Simulation summary

- the reaction H2O2* → OOH* + H* on Mo(110) precovered with 1.7 C6H6 per nm², 1.75 nm² cell: r²SCAN+rVV10//rev-vdW-DF2 (remark: the same calculation in rev-vdW-DF2 missed its lab check on clean surfaces' barriers; only an estimate, as no saddle converged; a reactant or product has no intact minimum; the clean surface's cell may differ in width; the clean surface's value is doubtful) energy of the transition state less that on the clean surface, both relative to the gas 0.17 eV
- the reaction Ti(CH3)Cl3* → Ti(CH3)Cl2* + Cl* on Si-terminated C54-TiSi2(111) precovered with 17.6 Ti per nm², 1.36 nm² cell: rev-vdW-DF2 (remark: this method missed its lab check on clean surfaces' barriers; the program warned about an electronic state; the clean surface's value is doubtful) energy of the transition state less that on the clean surface, both relative to the gas -5.00 eV
- reaction CH2C(C)CH* → CH2CC* + CH* on Al-terminated RuAl(100) precovered with 1.9 tmm per nm², 1.07 nm² cell, tmm: trimethylenemethane: r²SCAN+rVV10//rev-vdW-DF2 (remark: the same calculation in rev-vdW-DF2 missed its lab check on clean surfaces' barriers; the barrier may be far too high, as the path may not begin at the reactant's lowest pose) energy of the transition state less that on the clean surface, both relative to the gas -0.10 eV
- elementary step WBr₅* → WBr₄* + Br* on the Si termination of tetragonal WSi₂(112) at 6.4 nm⁻² Cl precoverage, 1.24 nm² cell: r²SCAN+rVV10//rev-vdW-DF2 (remark: the same calculation in rev-vdW-DF2 missed its lab check on clean surfaces' barriers; the layer has a lower arrangement that the search missed; the surface itself rearranges; the layer rearranges into a higher form than its reference, and a lower one may exist; may include a further rebuilding of the surface; it binds differently on the clean surface) energy of the transition state less that on the clean surface, both relative to the gas 3.07 eV